Calculated properties

At the GGA-PBEsol level, B diffusion along the coincidence interface of Mo(110) with Si-terminated 3C-SiC(111) (matched at 6:5 surface cells, rotated by 19.5°, SiC strained by 2.3% and 0.2%) (remark: the same calculation in r2SCAN missed its lab check; an idealized interface) shows an energy difference between substitutional B and the most stable state of B there of 0.56 eV.
According to RPBE, B diffusion along the Σ19 (116)[1-10] symmetric tilt grain boundary in bcc Mo (remark: the same calculation in r2SCAN missed its lab check) has an energy difference between substitutional B and the most stable state of B there of 0.59 eV and a relative energy of interstitial B, referenced to the most stable B state there of 0.00 eV.
At the RPBE level, B diffusion along the Σ3 (112)[1-10] symmetric tilt grain boundary in fcc Rh (remark: the same calculation in r2SCAN missed its lab check) shows an energy difference between substitutional B and the most stable state of B there of 1.20 eV and a relative energy of interstitial B, referenced to the most stable B state there of 0.00 eV.